Calculations on cubic Zn3Ni8GeSi12 (F-43m) with r2SCAN meta-GGA yield a shear modulus of 63 GPa and a Young's modulus of 168 GPa. Calculations on tetragonal Co5Ta4Sb5 (I-4) with r2SCAN meta-GGA yield a shear modulus of 88 GPa and a Young's modulus of 224 GPa. Calculations on W2O5 (C2/c) with r2SCAN+U yield a shear modulus of 75 GPa and a Young's modulus of 193 GPa. With r2SCAN+rVV10, we obtain for rhombohedral YKTe2 (R-3m) a shear modulus of 20 GPa and a Young's modulus of 51 GPa. With r2SCAN meta-GGA, we obtain for Pm8Al3N6 (P-3m1) a shear modulus of 74 GPa and a Young's modulus of 181 GPa. Calculations on rhombohedral Al8HfC7 (R-3m) with r2SCAN meta-GGA yield a shear modulus of 130 GPa and a Young's modulus of 314 GPa. Calculations on tetragonal ZrScC (P4/nmm) with r2SCAN meta-GGA yield a shear modulus of 93 GPa and a Young's modulus of 223 GPa. Calculations on rhombohedral Al7CuZr4 (R-3m) with r2SCAN meta-GGA yield a shear modulus of 103 GPa and a Young's modulus of 242 GPa. Calculations on Sr16AuHf15O48 (P-1) with r2SCAN meta-GGA yield a shear modulus of 92 GPa and a Young's modulus of 233 GPa. Calculations on KTi6Ru6Al2Bi2 (Pmm2) with r2SCAN meta-GGA yield a shear modulus of 57 GPa and a Young's modulus of 137 GPa. Calculations on orthorhombic PdBaSe2 (Cmcm) with r2SCAN meta-GGA yield a shear modulus of 18 GPa and a Young's modulus of 47 GPa. With r2SCAN meta-GGA, we obtain for trigonal LiAsTeO6 (P312) a shear modulus of 41 GPa and a Young's modulus of 105 GPa. With r2SCAN meta-GGA, we obtain for RbCrO2 (R-3m) a shear modulus of 77 GPa and a Young's modulus of 193 GPa. Calculations on hexagonal Au3CuLu3CaSi4 (P63/mmc) with r2SCAN meta-GGA yield a shear modulus of 51 GPa and a Young's modulus of 132 GPa. Calculations on EuCo5 (P6/mmm) with r2SCAN meta-GGA yield a shear modulus of 47 GPa and a Young's modulus of 126 GPa. Calculations on Cu6Al19Se32 (P-4) with r2SCAN meta-GGA yield a shear modulus of 26 GPa and a Young's modulus of 66 GPa. With r2SCAN+U, we obtain for CuRu2O6 (P-1) a shear modulus of 26 GPa and a Young's modulus of 73 GPa. With r2SCAN+rVV10, we obtain for monoclinic Hf3MnSe7 (C2/m) a shear modulus of 27 GPa and a Young's modulus of 67 GPa. Calculations on tetragonal Sc2Y2SrSi2S (P4/mmm) with r2SCAN meta-GGA yield a shear modulus of 45 GPa and a Young's modulus of 111 GPa. With r2SCAN meta-GGA, we obtain for tetragonal WNa6N4 (P42/nmc) a shear modulus of 42 GPa and a Young's modulus of 101 GPa. Calculations on monoclinic Au9Hf (C2/m) with r2SCAN meta-GGA yield a shear modulus of 29 GPa and a Young's modulus of 82 GPa. With r2SCAN+rVV10, we obtain for Ba5BiI5 (C2/m) a shear modulus of 10 GPa and a Young's modulus of 27 GPa. With r2SCAN+rVV10, we obtain for orthorhombic HgMgTe2 (Pmc21) a shear modulus of 13 GPa and a Young's modulus of 34 GPa. With r2SCAN meta-GGA, we obtain for orthorhombic Ni15RbN3 (Cmmm) a shear modulus of 32 GPa and a Young's modulus of 83 GPa. Calculations on triclinic Cr5Mn2SbO12 (P-1) with r2SCAN+U yield a shear modulus of 89 GPa and a Young's modulus of 231 GPa. Calculations on orthorhombic NbHf2ScGe8 (Imm2) with r2SCAN meta-GGA yield a shear modulus of 74 GPa and a Young's modulus of 184 GPa. Calculations on triclinic KSbF5 (P1) with r2SCAN+rVV10 yield a shear modulus of 8 GPa and a Young's modulus of 21 GPa. Calculations on monoclinic GaAlO3 (C2/m) with r2SCAN meta-GGA yield a shear modulus of 94 GPa and a Young's modulus of 244 GPa. With r2SCAN+rVV10, we obtain for trigonal Zn5HgO6 (P31m) a shear modulus of 31 GPa and a Young's modulus of 87 GPa. With r2SCAN meta-GGA, we obtain for trigonal Nd6Ge2RuS14 (P3) a shear modulus of 35 GPa and a Young's modulus of 90 GPa. Calculations on Ta2Nb2Ge2C3 (P-3m1) with r2SCAN meta-GGA yield a shear modulus of 132 GPa and a Young's modulus of 329 GPa. With DFT (PBEsol), we obtain for cubic Re2NbTa (Fm-3m) a shear modulus of 148 GPa and a Young's modulus of 379 GPa.